{"compound": "rhombohedral MgCdSnGeO6", "space_group": "No. 146", "method": "r2SCAN+rVV10", "remark": "doubtful: it includes the strain energy of another functional's geometry", "energy of mixing ΔE_mix (reference states: MgCdSn2O6 and MgCdGe2O6, both in space group R3) [meV/atom]": 13.41}